{"formula": "Hf₆PtTe₂ (hafnium platinum telluride)", "sg": "P31m", "case": "Hf_Te⁰, 27-atom cell", "xc": "r²SCAN", "mean outward NN displacement Δr around the defect [Å]": -0.009, "maximum host-atom displacement [Å]": 0.262}
{"formula": "In₂GaBP₄", "sg": "Pm", "case": "Ga_In⁰ (site 1 of 2), 32-atom cell", "xc": "r²SCAN", "mean outward NN displacement Δr around the defect [Å]": -0.126, "maximum host-atom displacement [Å]": 0.148}
{"formula": "intermetallic Y₃Cu₂Ga₇", "sg": "C2/m", "case": "V_Cu⁰, 36-atom cell", "xc": "r²SCAN", "mean outward NN displacement Δr around the defect [Å]": -0.093, "maximum host-atom displacement [Å]": 0.124}
{"formula": "CsAuTeSe₂", "sg": "C2/c", "case": "V_Te⁰, 30-atom cell", "xc": "r²SCAN", "mean outward NN displacement Δr around the defect [Å]": -0.809, "maximum host-atom displacement [Å]": 0.868}
{"formula": "Li4OsH6", "sg": "R-3c", "case": "neutral Os-on-Li antisite (6-fold site), 44-atom cell", "xc": "r²SCAN", "mean outward NN displacement Δr around the defect [Å]": -0.190, "maximum host-atom displacement [Å]": 0.208}
{"formula": "BaTi₂AlO₆ (barium titanium aluminum oxide)", "sg": "Cm", "case": "V_Ti⁰ (5-fold site), 30-atom cell", "xc": "r²SCAN", "mean outward NN displacement Δr around the defect [Å]": 0.288, "maximum host-atom displacement [Å]": 0.551}
{"formula": "Ag₃VSe₄ (silver vanadium selenide)", "sg": "P4̄3m", "case": "neutral vanadium on the Ag site, 32-atom cell", "xc": "r²SCAN", "mean outward NN displacement Δr around the defect [Å]": -0.177, "maximum host-atom displacement [Å]": 0.201}
{"formula": "AlBiO4", "sg": "Cmmm", "case": "neutral Al-on-Bi antisite, 24-atom cell", "xc": "r²SCAN", "mean outward NN displacement Δr around the defect [Å]": -0.147, "maximum host-atom displacement [Å]": 0.186}
{"formula": "In₆AlAs₆Sb", "sg": "R3m", "case": "As_In⁰ (site 3 of 6), 42-atom cell", "xc": "r²SCAN", "mean outward NN displacement Δr around the defect [Å]": -0.010, "maximum host-atom displacement [Å]": 0.088}
{"formula": "WMo₅N₆ (tungsten molybdenum nitride)", "sg": "R32", "case": "V_Mo⁰ (site 1 of 3), 48-atom cell", "xc": "r²SCAN", "mean outward NN displacement Δr around the defect [Å]": 0.045, "maximum host-atom displacement [Å]": 0.115}
{"formula": "intermetallic Pt₄Pd₄Bi", "sg": "I4/mmm", "case": "V_Pd⁰, 27-atom cell", "xc": "r²SCAN", "mean outward NN displacement Δr around the defect [Å]": -0.047, "maximum host-atom displacement [Å]": 0.120}
{"formula": "TaWMoSi₆ (tantalum tungsten molybdenum silicide)", "sg": "I4mm", "case": "V_Si⁰ (next to 1 Mo, 5 Si and 4 W), 36-atom cell", "xc": "r²SCAN", "mean outward NN displacement Δr around the defect [Å]": -0.017, "maximum host-atom displacement [Å]": 0.135}
{"formula": "Ta2Nb2MoSe10", "sg": "R3m", "case": "neutral Ta vacancy (site 2 of 2), 45-atom cell", "xc": "r²SCAN+D3(BJ)", "mean outward NN displacement Δr around the defect [Å]": -0.027, "maximum host-atom displacement [Å]": 0.075}
{"formula": "MgCd₃Hg₃Te₇ (magnesium cadmium mercury telluride)", "sg": "Cm", "case": "V_Te⁰ (site 5 of 7), 42-atom cell", "xc": "PBEsol", "mean outward NN displacement Δr around the defect [Å]": -0.272, "maximum host-atom displacement [Å]": 1.429}
{"formula": "Ba2SnTe3", "sg": "P-3m1", "case": "neutral Te vacancy (next to 3 Ba and 3 Sn), 24-atom cell", "xc": "HSE06", "mean outward NN displacement Δr around the defect [Å]": -0.125, "maximum host-atom displacement [Å]": 0.461}
{"formula": "Y₂Cu₃GaGe₄ (yttrium copper gallium germanide)", "sg": "P4̄m2", "case": "V_Ge⁰ (site 2 of 3), 30-atom cell", "xc": "r²SCAN", "mean outward NN displacement Δr around the defect [Å]": -0.053, "maximum host-atom displacement [Å]": 0.092}